Simulation summary

When an O vacancy with added 2 H near the interface of HfO2/SiO2 on Si0.75Ge0.25(001) strained to Si (in a-SiO2, 0.1 Å from Si0.75Ge0.25/SiO2 interface 1 at the top Si0.75Ge0.25(001) surface) is calculated with HSE06 (remark: one site in one model; not checked against measurements), the binding energy (positive if bound) relative to 2 separate atoms of interstitial H 6.6 Å into the Si0.75Ge0.25 (Fermi level at the VBM of Si0.75Ge0.25) is 2.25 eV, the binding energy (positive if bound) relative to 2 separate atoms of interstitial H 6.6 Å into the Si0.75Ge0.25 (Fermi level at mid-gap of Si0.75Ge0.25) is 3.16 eV and the binding energy (positive if bound) relative to 2 separate atoms of interstitial H 6.6 Å into the Si0.75Ge0.25 (Fermi level at the CBM of Si0.75Ge0.25) is 2.42 eV. When an iron-for-aluminum substitution in corundum (aluminum oxide) (zero charge, 5 unpaired e⁻, directional avg.) is calculated with PBEsol (partly with r²SCAN force constants) + T-matrix and Boltzmann transport (remark: the same calculation in r2SCAN missed its lab check; leaves out scattering by the defect's spin or reorientation), the κ_ph (T = 300 K, n_def = 1 × 10¹⁷ cm⁻³) is 36.5 W m-1 K-1, the lattice thermal conductivity at 300 K for a defect concentration of 1 × 10¹⁸ cm⁻³ is 36.4 W m-1 K-1, the lattice thermal conductivity (LTC) with 1 × 10^19 defects/cm^3 at T = 300 K is 35.8 W m-1 K-1, the lattice thermal conductivity at 300 K for a defect concentration of 1 × 10²⁰ cm⁻³ is 31.6 W m-1 K-1 and the κ_ph (T = 300 K, n_def = 1 × 10²¹ cm⁻³) is 20.7 W m-1 K-1. We ran B2GP-PLYP-D3(BJ)//ωB97X-D3(BJ) on the gas-phase dissociative electron attachment e⁻ + Ti(iPr)(OMe)3 → Ti(OMe)3 + iPr⁻ (remark: not checked against measurements) and found that its thermochemical threshold at 0 K is 2.56 eV. We ran PBE0-D3(BJ)//ωB97X-D3(BJ) on the reaction Ga(OSiH3)(g) + e⁻ → Ga⁺(g) + SiH3O(g) + 2e⁻ (remark: not checked against measurements) and found that its thermochemical threshold at 0 K is 10.90 eV. We ran LAK on r²SCAN geometries on an O atom (bonded to 1 In, 1 Ga and 1 Zn; 3.15 Å from the defect) at an O vacancy (charge +2; the missing O was bonded to 2 In and 2 Zn; nearest metals Zn at 1.7 Å, In at 2.6 Å, Ga at 3.0 Å, Zn at 3.1 Å and Zn at 3.2 Å) in amorphous multicomponent oxide with In, Ga and Zn cations in a mole ratio of 1:1:2 (remark: such values missed their lab check; a learned potential made the glass; includes a lasting rearrangement of the glass) and found that its C_Q (e²qQ/h) of ¹⁷O is 6.72 MHz. We ran harmonic transition-state theory on rev-vdW-DF2 on the reaction MoOI2* → MoI2* + O* on Si-terminated hexagonal MoSi2(10-11) (remark: this method missed its lab check on barriers) and found that its log10(k_f/s⁻¹) at 200 °C is 3.4, its log10(k_f/s⁻¹) at 300 °C is 5.1, its log10(k_f/s⁻¹) at 400 °C is 6.2 and its log10 of the reverse rate coefficient in s⁻¹ per surface site at 300 °C, for unit coverages of the reacting species is 7.7. When Mg substituting for Ga at the 180° domain wall on (21-30) in wurtzite GaN (IDB* wall with one kink per 2.5 unit cells, moving by kink propagation, q = -1, wall area per defect 87 Å²) is calculated with HSE06 on r²SCAN+rVV10 geometries (remark: not checked against measurements; uncorrected for its images' field, which can attract the wall), the ΔE‡ of the domain-wall step through the defect, easier direction is 1.060 eV, the domain-wall step barrier through the defect, harder direction is 1.064 eV, the E_a for domain-wall motion past the defect (overall, easy direction) is 1.231 eV and the overall activation energy for the domain wall to cross the defect, harder direction is 1.289 eV. When IrF6(g) + 3 CH3CH2OH(g) → Ir(s) + 3 CH3CHO(g) + 6 HF(g) is calculated with RPBE//rev-vdW-DF2 (remark: this method missed its lab check, putting depositions too far uphill), the ΔE_elec of reaction is -3.64 eV, the free energy of reaction, ΔG_r, at 200 °C and a partial pressure of 1 bar for each gas is -7.58 eV, the free energy of reaction, ΔG_r, at 300 °C and a partial pressure of 1 bar for each gas is -8.31 eV and the free energy of reaction, ΔG_r, at 400 °C and a partial pressure of 1 bar for each gas is -9.04 eV. When an O atom (bonded to 2 In and 1 Zn; 3.81 Å from the defect) at interstitial H (charge -1; as a hydroxyl; nearest metals Zn at 2.3 Å, Ga at 2.5 Å, Zn at 2.6 Å, In at 2.8 Å and Zn at 2.9 Å) in amorphous multicomponent oxide with In, Ga and Zn cations in a mole ratio of 4:2:3 is calculated with r2SCAN (remark: not checked against measurements; a learned potential made the glass; it may ionize in a larger cell; metals trap two of the electrons, and in HSE06 such forms are almost never as stable as charge +1; includes a lasting rearrangement of the glass; without the cell's charged background, about 0.2 eV higher per unit of positive charge; with the core hole its sign may differ), the O 1s XPS binding energy shift (initial-state approximation) referenced to the mean of all O sites in the defect-free film is -0.26 eV and the O 1s BE shift (initial state only, same atom, defective minus pristine) is 0.24 eV. We ran rev-vdW-DF2//r²SCAN+rVV10 on atomic O adsorbed on amorphous SiO2 with 4.1 Si-CH3 per nm² (surface concentration 0.69E14 cm-2) (remark: not checked against measurements; one small patch, and a learned potential made the glass; at best metastable, as a reacted form is lower in r2SCAN+rVV10; a bond of the surface opens) and found that its adsorption energy, negative when adsorption is favourable is -2.07 eV and its adsorption energy per half O2 molecule consumed, free O2 as reference is 1.01 eV. When an O atom (neighbours Ga at 1.87 Å (which has 4 O), Ga at 1.93 Å (4 O), Ga at 2.01 Å (4 O); 1.69 Å from the defect) at an O vacancy (charge +2; the missing O was bonded to 3 Ga; nearest metals Ga at 1.7 Å, Ga at 2.1 Å, Ga at 2.2 Å, Ga at 2.4 Å and Ga at 3.2 Å) in non-crystalline In-Ga oxide of metal composition In:Ga = 1:5 is calculated with LAK on r²SCAN geometries (remark: such values missed their lab check; a learned potential made the glass), the C_Q (e²qQ/h) of ¹⁷O is 5.60 MHz and the electric-field-gradient (EFG) asymmetry η is 0.23. When the gas-phase dissociation ZnEt(OSiH3)⁺ → ZnEt⁺ + SiH3O is calculated with ωB97M-V//ωB97X-D3(BJ) (remark: not checked against measurements), the energy of dissociation at 0 K is 2.10 eV. We ran ωB97M-V/SMD//B3LYP-D4 on the aqueous cleavage of the Si-Ge bond of Si(GeH3)F2-GeH3 (a cluster model of SiGe) by HF (3 further explicit waters, etchant at 1 mol/L, associative path) (remark: this method missed its lab check; ωB97M-V's barriers for Ge and SiGe are far above those from measured etch rates) and found that its ΔG‡ at 25 °C (maximum rise in G from the reactants or any prior minimum) is 62.0 kJ mol⁻¹, its log10 of the Eyring rate constant per bond (s⁻¹) at 25 °C and 1 M etchant is 1.9 and its per-bond log_10(k_TST/L mol⁻¹ s⁻¹) at 25 °C in the dilute limit is 1.9. When Mg- and Ta-codoped o-ZrO2 (Pca2₁), Mg at 3.12% and Ta at 6.25% of the cation sublattice (σ = 0, Zr29Ta2MgO64 SQS (one configuration), monodomain, direction 1 = longest axis, direction 3 = +P defined from the fluorite structure) is calculated with PBEsol (remark: not checked against measurements), the piezoelectric strain constant d33 is -2.5 pm/V, the piezoelectric strain constant d31 is -3.0 pm/V, the piezoelectric strain constant d32 is -2.9 pm/V, the piezoelectric strain constant d15 is -3.4 pm/V, the piezoelectric strain constant d24 is 9.7 pm/V and the d33,f of a substrate-clamped film along the c axis is -4.36 pm/V. When perovskite CaTiO3 with 2 La for Ca and 1 Ca vacancy in 8 formula units (lowest arrangement found, stress-free, space group Pmm2) is calculated with HSE06 on r²SCAN+rVV10 geometries (remark: not checked against measurements), the computed band gap E_g is 4.06 eV. When the reaction Ti(CH3NCH2)(N(CH3)2)2(Cp)* → Ti(N(CH3)2)2(Cp)* + CH3NCH2* on Si-terminated C54-TiSi2(111) is calculated with harmonic transition-state theory on rev-vdW-DF2 (remark: this method missed its lab check on barriers), the log10(k_f/s⁻¹) at 200 °C is -2.9, the log10(k_f/s⁻¹) at 300 °C is -0.1, the log10(k_f/s⁻¹) at 400 °C is 1.8 and the log10 of the reverse rate coefficient in s⁻¹ per surface site at 300 °C, for unit coverages of the reacting species is -7.8. When the aqueous reaction in which NH3 breaks the Ge-Ge bond of the Ge model cluster Ge(GeH3)(OH)2-GeH3 (explicit solvation by 3 extra waters, 1 molar etchant, direct channel, not via an adduct) is calculated with LC-ωPBE-D3(BJ)/SMD//B3LYP-D4 (remark: this method missed its lab check; the change with temperature is unreliable; ωB97M-V's barriers for Ge and SiGe are far above those from measured etch rates), the log10 of the Eyring rate constant per bond (s⁻¹) at 80 °C and 1 M etchant is -8.9. We ran B3LYP-D4/C-PCM with no outer waters on [CeF5(OH)]³⁻ in aqueous solution (spin-1/2 octahedral complex) and found that its maximum harmonic frequency ω_max is 3822 1/cm. We ran ωB97M(2)//PBE0-D3(BJ) on the gas-phase reaction PMe2(OEt) → PMe2 + OEt (remark: not checked against measurements) and found that its bond dissociation enthalpy (BDE) at 298 K is 358.9 kJ mol⁻¹. We ran HSE06 on r²SCAN geometries on an O atom (neighbours Ga at 1.86 Å (which has 4 O), Zn at 2.01 Å (4 O), Zn at 2.01 Å (4 O), Zn at 2.18 Å (4 O); 2.73 Å from the defect) at an O vacancy (charge +2; the missing O was bonded to 4 Zn; nearest metals Zn at 2.1 Å, Zn at 2.4 Å, Zn at 2.5 Å, Zn at 2.9 Å and Ga at 3.0 Å) in amorphous Ga-Zn oxide (Ga:Zn = 1:2) (remark: such values missed their lab check; a learned potential made the glass; includes a lasting rearrangement of the glass; the sign means little, as η is near 1) and found that its C_Q (e²qQ/h) of ¹⁷O is 2.76 MHz and its electric-field-gradient (EFG) asymmetry η is 0.97. We ran r²SCAN-D4//ωB97X-D3(BJ) on F atom loss from gaseous NiF(OH) to form Ni(OH) (remark: not checked against measurements) and found that its ΔE_diss(0 K) is 5.32 eV. We ran HSE06 + Boltzmann transport with a constant mean free path on fluorite-type LaH2 in Fm-3m (r2SCAN structure) (remark: not checked against measurements) and found that its transverse orbital magnetoresistance ratio averaged over three axes for field times mean free path of 100 T nm is 0.11 %, its transverse orbital magnetoresistance ratio averaged over three axes for field times mean free path of 1000 T nm is 8.2 %, its three-axis-averaged longitudinal orbital magnetoresistance at Bλ = 100 T·nm is 0.036 % and its three-axis-averaged longitudinal orbital magnetoresistance at Bλ = 1000 T·nm is 2.7 %. We ran r2SCAN on an O atom (bonded to 2 In, 1 Ga and 1 Zn; 3.98 Å from the defect) at an O vacancy (charge +2; the missing O was bonded to 1 In and 2 Ga; nearest metals Ga at 2.1 Å, In at 2.2 Å, Ga at 2.4 Å, Zn at 3.0 Å and Ga at 3.0 Å) in amorphous InGaZnO4 generated with a cooling rate of 270 K/ps (remark: not checked against measurements; a learned potential made the glass; includes a lasting rearrangement of the glass; without the cell's charged background, about 0.2 eV higher per unit of positive charge; with the core hole its sign may differ) and found that its O 1s XPS binding energy shift (initial-state approximation) referenced to the mean of all O sites in the defect-free film is -0.07 eV and its O 1s BE shift (initial state only, same atom, defective minus pristine) is 0.28 eV. When the reaction Ru(EtCp)2* → Ru(EtCp)* + (EtCp)* on Ru(10-15) is calculated with RPBE//rev-vdW-DF2 (remark: the reactant is unbound in this method, so this means little), the forward activation barrier from the adsorbed reactant is 0.00 eV.